First-principles data

α-quartz SiO2(0001) with 9.7 F per nm², etch step (*O)SiF3 + H2O(g) → *OH + SiF3(OH)(g) (H2O breaking the last Si-O back bond; once the site has reacted with 1 HF), 1.44 nm² cell by HSE06-D3(BJ)//r2SCAN+rVV10 with a ωB97M-V cluster correction (remark: r2SCAN+rVV10 missed its lab check on barriers) → barrier height ΔE‡ above the adsorbed pre-reaction complex 1.21 eV, ΔE‡ measured from the separated reactants 0.93 eV, reverse barrier from the adsorbed products 1.25 eV
hydrogen-terminated germanium (111) with one Ge-H bond per top-layer atom, etch step (*Ge)SiH3 + H2O(g) → *GeH + SiH3(OH)(g) (H2O breaking the last Si-Ge back bond), 1.25 nm² cell by rev-vdW-DF2//r2SCAN+rVV10 (remark: r2SCAN+rVV10 missed its lab check on barriers) → barrier height ΔE‡ above the adsorbed pre-reaction complex 1.08 eV, ΔE‡ measured from the separated reactants 0.95 eV, reverse barrier from the adsorbed products 1.43 eV, ΔE$_{overall}$ (maximum of later-state minus earlier-state energy, incl. desorption) 1.08 eV